Compound	System	Method	Te-Cl distance [Å]	Te-N distance [Å]	Cl-Te-N angle [degrees]
gaseous TeCl(NHtBu)	name: (tert-butylamido)chlorotellurium	ωB97X-D3(BJ)	2.362	1.954	103